DFT results

Crystal  Symmetry  System  Functional  Result  experiment
CuAu-ordered In0.5Ga0.5P  -  uniaxial strain ∥ [001]: -0.5%  DFT (PBEsol)  calculated minimum vertical band gap 0.909 eV  unstrained In0.5Ga0.5P (alloy, F-43m): band gap 1.9 eV (298 K, direct, random alloy (disordered Ga/In))
CoPt4  I4/m, tetragonal  -  PBEsol+DMFT  largest persistent d-electron local moment in the paramagnet 1.663 μB; maximum equal-time d-shell moment 1.927 μB; quasiparticle mass enhancement 2.792  -